Simulation summary

formula	case	functional	remark	min. harmonic freq. in the band [cm-1]	harmonic wavenumber of the highest mode in the band [cm-1]
alpha-cristobalite SiO2 (101) surface carrying 4.9 × 10¹⁴ single silanols/cm²	band of the Si-O stretch of OH bonded to Si (mixed with the bend of OH bonded to Si; motion of the slab's own bonds; the higher in wavenumber of 2 such; 2 modes per cell) at the reacting site after the step O-SiMe3* + AlMe2(OiPr) → O-AlMe(OiPr)* + SiMe4 (earlier: SiMe3(NMe2) binds at O-H and loses NMe2 as HNMe2), 1.6 nm² cell	r2SCAN+rVV10	such values missed their lab check in r2SCAN+rVV10; the product may have lower forms	989	994
H/Si(100)-(2×1) at 1 ML coverage (one H on each dimerized Si)	band of the bend of SiH bonded to three Si (6 modes per cell) at the reacting site before the step Si-H* + Hf(NEt2)4 → Si-Hf(NEt2)3* + HNEt2, 1.2 nm² cell	r2SCAN+rVV10	-	600	634